Simulation summary

Crystal & Symmetry & Functional & Remark & Result \\
\hline
triclinic Bi2 F15 Sb2 & P1 & r2SCAN+rVV10 & - & self-trapping energy E$_{ST}$ for electrons 1.87 eV; separation between the self-trapped electron level and the bottom of the conduction band 3.59 eV; E$_{ST}$ (electron localised on a metal or metalloid) 1.87 eV \\
trigonal Ba1 Nb2 O6 & P$\bar{3}$c1 & DFT (r2SCAN) & - & self-trapping energy E$_{ST}$ for electrons 0.91 eV; separation between the self-trapped electron level and the bottom of the conduction band 2.26 eV; energy level below the CBM of an electron self-trapped on Nb 2.26 eV \\
RbKNaGaCl6 & P21 & DFT (r2SCAN) & - & self-trapping energy E$_{ST}$ for electrons 1.28 eV; separation between the self-trapped electron level and the bottom of the conduction band 2.88 eV; E$_{ST}$ (electron localised on a metal or metalloid) 1.28 eV \\
monoclinic Nb3 O19 P3 Ti2 & P2/c & DFT (r2SCAN) & - & self-trapping energy E$_{ST}$ for electrons 0.28 eV; separation between the self-trapped electron level and the bottom of the conduction band 1.12 eV \\
tetragonal Ca1 La2 Li2 O12 Si1 Ta2 & I4$_1$/acd & DFT (r2SCAN) & - & self-trapping energy E$_{ST}$ for electrons 0.80 eV; separation between the self-trapped electron level and the bottom of the conduction band 1.96 eV; energy level below the CBM of an electron self-trapped on Ta 1.96 eV \\
orthorhombic O7 S2 Ti3 Y2 & Cmc2$_1$ & DFT (r2SCAN) & - & self-trapping energy E$_{ST}$ for electrons 0.07 eV; separation between the self-trapped electron level and the bottom of the conduction band 0.44 eV \\
monoclinic Nb1 O7 P1 Ti1 & Pc & DFT (r2SCAN) & - & self-trapping energy E$_{ST}$ for electrons 0.16 eV; separation between the self-trapped electron level and the bottom of the conduction band 0.99 eV \\
orthorhombic N2 O3 Ti3 & Cmcm & DFT (r2SCAN) & no self-trapped carrier was found & self-trapping energy E$_{ST}$ for electrons 0.00 eV; E$_{ST}$ (electron localised on a metal or metalloid) 0.00 eV \\
TaNbO5 & P-1 & r2SCAN+rVV10 & - & self-trapping energy E$_{ST}$ for electrons 0.27 eV; separation between the self-trapped electron level and the bottom of the conduction band 0.85 eV \\
orthorhombic K4 O7 V2 & P2$_1$2$_1$2$_1$ & DFT (r2SCAN) & - & self-trapping energy E$_{ST}$ for electrons 0.90 eV; separation between the self-trapped electron level and the bottom of the conduction band 1.97 eV; E$_{ST}$ (electron localised on a metal or metalloid) 0.90 eV \\
monoclinic O13 Rb2 Ti6 & C2/m & DFT (r2SCAN) & - & self-trapping energy E$_{ST}$ for electrons 0.33 eV; separation between the self-trapped electron level and the bottom of the conduction band 0.79 eV; energy level below the CBM of an electron self-trapped on Ti 0.79 eV \\
orthorhombic Ge1 K1 Na1 O5 Ti1 & Cmme & DFT (r2SCAN) & - & self-trapping energy E$_{ST}$ for electrons 1.11 eV; separation between the self-trapped electron level and the bottom of the conduction band 2.36 eV; E$_{ST}$ (electron localised on a metal or metalloid) 1.11 eV \\